Simulation summary

At the r2SCAN+rVV10 level, the reaction Al(CH3)2* → AlCH3* + CH3* (decomposition of an adsorbed fragment; the group's CH3 moves to a surface Si atom that is three or more bonds from its site, and its Al atom bonds to a surface Si atom that is two bonds from its site) at the two atoms of one dimer (Si-Al(CH3)2 and Si-CH3) on otherwise clean Si0.5Ge0.5(001)-2×1, strained to the lattice of Si (−2.0%) (2.36 nm² cell) (remark: a state with two lone dangling bonds may have a lower, spin-polarized form; one random arrangement of the alloy; the initial surface has a lower form; the surface rearranged as it relaxed) shows a change in zero-point energy on reaction of 0.07 eV.